CaAgSn2 (P4/nmm, #129) by DFT (PBEsol) → average volume per atom 23.8 A^3/atom
Mn5Ga6 (Immm, #71) by DFT (PBEsol) (remark: without LO-TO splitting) → highest optical phonon frequency at Γ 276 cm⁻¹
C14H8O2 (P21/c), at 0.5 GPa by r2SCAN0 → calculated VBM–CBM gap 4.05 eV
In5N2P2Sb (I-4m2, #119) by PET-OMat-S (machine-learned potential) → bulk elastic modulus 67 GPa
RbBeAs (P63/mmc) by HSE06 hybrid DFT → calculated density 3.844 g cm⁻³, mean nearest-neighbor separation 2.692 angstrom, a-axis lattice constant 3.893 angstrom, unit-cell edge length c 11.15 angstrom, mean bond length between the As site and its 3 nearest neighbours 2.248 angstrom
Ba4SnGeBi4 (Cm, #8), (010) plane strained biaxially by +2.4% by PET-OMat-S (machine-learned potential) → strain energy per atom 6.081 meV per atom, average in-plane stress (σxx + σyy)/2 (tensile > 0) 1.002 GPa
Zr6RuRh (I4/mmm, #139) by PET-MAD-S 1.6 (machine-learned potential) (remark: without LO-TO splitting) → highest optical phonon frequency at Γ 198 cm⁻¹
TiW2Al5 (P4/mmm, #123), [110] axis strained uniaxially by -0.5% by DFT (PBEsol) → average volume per atom 15.0 A^3/atom
Na2PbI4 (Cmmm, #65) by HSE06 hybrid DFT → a-axis lattice constant 9.246 angstrom, length of lattice vector b 13.14 angstrom, unit-cell edge length c 4.621 angstrom, calculated density 4.499 g cm⁻³, mean nearest-neighbor separation 3.247 angstrom
Al4PAsSb2 (I-42m) by MGGAC → mh* (harmonic average over directions) 0.332 m_e
Pb7SSe4Te2 (R-3m, #166) by DFT (PBEsol) (remark: doubtful) → electron band mass 0.11 m_e
ordered Hf0.25Ti0.75Se2 (C2/m, #12), at 1 GPa by r2SCAN meta-GGA → average volume per atom 22.3 A^3/atom